Calculated properties

Compound, Space group, System, Functional, Remark, Result
InOSc, R-3m, -, HISS, -, density of states within about 0.2 eV of the Fermi level 0.299 states/eV per atom
Ag2S2Se2SiZn, Fmm2, -, PBEsol, -, volume 21.8 Å³ per atom
Bi2Sb2SSeTe4, Cm, +1% uniaxial strain along [001], r2SCAN+D3(BJ), without LO-TO splitting, top optical phonon 218 cm⁻¹
SmAs2O4Br, P4/mmm, -, MACE-MPA-0 (machine-learned potential), -, volume 15.3 Å³ per atom
Lu2S2Te, Immm, -, LDA (VWN), -, calculated band gap 1.51 eV
Al2InP3, I-4m2, -, r2SCAN, -, volume 22.1 Å³ per atom
Cu2CdSiSe4, Pmn21, +1% uniaxial strain along [100], PBEsol, -, lowest optical phonon at the zone centre (negative if imaginary) 38.14 cm⁻¹
Sr6AsN, C2/m, -3% uniaxial strain along [100], HSE06, -, lowest optical phonon at the zone centre (negative if imaginary) 51.82 cm⁻¹